Calculated properties

r²SCAN run on Ti3O2 in R-3c, No. 167 finished: net moment = 0.00 μB per atom
r²SCAN run on Cu2ZrTe3 in C2/m finished: net moment = 0.00 μB per atom
HSE run on Bi3ScS6 in R-3, No. 148 finished: net moment = 0.00 μB per atom
r²SCAN run on La3Pt2 in R-3 finished: net moment = 0.00 μB per atom
r²SCAN+rVV10 run on Ga2Ge4O10(O2) in P-1, No. 2 finished: net moment = 0.00 μB per atom
r²SCAN+rVV10 run on Bi2ZnO4 in C2/m, No. 12 finished: net moment = 0.00 μB per atom
r²SCAN run on Gd3In5O12 in Ia-3d (remark: the magnetic order is undecided) finished: net moment = 1.05 μB per atom
r²SCAN run on K3In3Bi2 in Cmcm, No. 63 finished: net moment = 0.00 μB per atom